Simulation summary

At the r²SCAN level, SrNiIrSn2 [P4/nmm] shows a density ρ of 8.80 g/cm³. At the r²SCAN level, Y2Pt4InAl [#164] shows a D(E_F) of 0.50 per eV per atom. At the r²SCAN level, LaYPd4Al2 [#187] shows a volume of 20 Å³ per atom. According to r²SCAN, Y2MoO6 [I41/acd] has an elastic stiffness C11 of 206 GPa, an elastic stiffness C12 of 70.0 GPa, an elastic stiffness C13 of 77.9 GPa, an elastic stiffness C33 of 256 GPa, an elastic stiffness C44 of 26.9 GPa and an elastic stiffness C66 of 42.8 GPa.